First-principles data

Formula	Space group	System	Functional	Remark	Result
rhombohedral AuScS2	R-3m	(01-12) surface	DFT-r2SCAN	-	IP 5.95 eV
rhombohedral CaYIr3Ga	R3m	spin-orbit: if heavy	Eliashberg theory (on r²SCAN's linear response, with PBEsol's spin-orbit correction)	-	coherence length ξ of the defect-free superconductor from r2SCAN, with any correction for spin-orbit interaction 19 nm; spread of the SC gap Δ(k) over the FS (r2SCAN, incl. any SOC correction) 41 %; r2SCAN λ⟨ω²⟩ with spin-orbit correction where applied 145 meV²
rhombohedral CdGe4Si4S	R3m	(10-14) surface	DFT-r2SCAN	may be polar	surface energy σ 1.14 J/m2
V3O7	I4/mmm	-	r²SCAN+DMFT at 600 K, paramagnetic, with an assumed rate for phonons	with mostly assumed scattering	DMFT resistivity at 600 K 491 micro-ohm cm; DMFT Seebeck coefficient at 600 K -25 μV K⁻¹